r²SCAN predicts that an O vacancy near the interface of HfO2/SiO2 on Si(001) (model 2) (1.0 Å into the amorphous SiO2 from interface 1, the upper (001) face of Si against SiO2) (remark: one site in one model; one charge is only metastable; the same calculation in HSE06 missed its lab check) has a transition level above valence band of Si (+2/0) of -1.03 eV.
HSE predicts that an O vacancy near the interface of SiO2 on Si(111) (2.4 Å into the amorphous SiO2 from interface 1, at a site bonded to 2 Si) (remark: one site in one model; one charge is only metastable; its rebonding leaves an atom further out short of a bond; this method missed its lab check) has a transition level above valence band of Si (+2/0) of -0.37 eV, a transition level below conduction band of Si (+2/0) of 1.49 eV, a transition level above valence band of amorphous SiO2 (+2/0) of 3.16 eV and a transition level below conduction band of amorphous SiO2 (+2/0) of 4.31 eV.